Computed values

* intermetallic Pt3In5Sn (C2/c): r2SCAN meta-GGA unscreened plasma frequency 6.24 eV, RMS Fermi velocity 9.62 ×10⁵ m/s, bulk resistivity × electron mean free path 12.8 ×10⁻¹⁶ Ω m², lowest free-carrier plasma energy 6.06 eV, Drude plasma energy (maximum over directions) 6.34 eV, resistivity × MFP along the best axis 12.0 ×10⁻¹⁶ Ω m²
* HgAsP (P1): r²SCAN shifted to the HSE06 gap calculated optical absorption onset relative to E_g 0.32 eV, lowest photon energy with direct absorption coefficient α_dir ≥ 10 μm⁻¹ 1.33 eV, absorption coefficient at 589 nm from direct transitions 53 per μm, theoretical maximum power conversion efficiency of a 0.5 μm thick solar cell from direct absorption 11.2 %
* C12OBr10 (P-1): r²SCAN+rVV10 shifted to the HSE06 gap lowest photon energy with direct absorption coefficient α_dir ≥ 1 μm⁻¹ 3.85 eV, calculated optical absorption onset relative to E_g 0.41 eV, lowest photon energy with direct absorption coefficient α_dir ≥ 10 μm⁻¹ 4.47 eV, absorption coefficient at 589 nm from direct transitions 0.00 per μm, theoretical maximum power conversion efficiency of a 0.5 μm thick solar cell from direct absorption 0.3 %
* MnRhIr6 (P4/mmm): r2SCAN meta-GGA shortest Ir–Ir bond length 2.70 angstrom, NN Mn–Ir separation 2.70 angstrom, NN Rh–Ir separation 2.71 angstrom
* intermetallic YSc4Al2 (R-3m): r2SCAN meta-GGA K_0 66 GPa
* calcium yttrium rhodium oxide (Ca3YRhO6) (R-3c): r²SCAN shifted to the HSE06 gap n_∞ 2.05, clamped-ion dielectric permittivity ε(∞) 4.22, n at 589 nm 2.10, zero-frequency electronic birefringence Δn(0) 0.109, birefringence Δn at 589 nm 0.120, Abbe value 30
* NaB3H8 (Pmn21): r²SCAN+rVV10 EFG tensor eigenvalue V_zz for Na -0.24 ×10²¹ V/m², EFG asymmetry (Na) 0.32, absolute value of the nuclear quadrupole coupling constant of sodium 0.605 MHz, highest pure quadrupole resonance frequency of sodium 0.308 MHz
* Ca5SbP2 (I4/mcm): r²SCAN+rVV10 average Bader charge of Ca 1.34 e, average Bader charge of Sb -2.15 e, average Bader charge of P -2.07 e